Simulation summary

the reaction CH2* + O* → CH* + OH* on Ru(0001) | RPBE//rev-vdW-DF2 | transition-state energy relative to the separately adsorbed reactants 1.29 eV
the reaction Ir(Me-amd)* + O* → Ir(CH3NC(CH3)NCH2)* + OH* on Ir(111), Me-amd: N,N'-dimethylacetamidinate | rev-vdW-DF2 (remark: this method missed its lab check) | transition-state energy relative to the separately adsorbed reactants 1.33 eV
the reaction CH2CH(CH2)O* + O* → CH2CH(CH)O* + OH* on Mo(111) | r2SCAN+rVV10//rev-vdW-DF2 (remark: the same calculation in rev-vdW-DF2 missed its lab check) | transition-state energy relative to the separately adsorbed reactants 1.38 eV
elementary step Ti(NH)Br3* + H* → Ti(NH)Br2* + HBr* on N/Ti-terminated TiN(100) | rev-vdW-DF2 (remark: this method missed its lab check; freeing the products takes more than this barrier; a reactant or product has no intact minimum) | transition-state energy relative to the separately adsorbed reactants 1.79 eV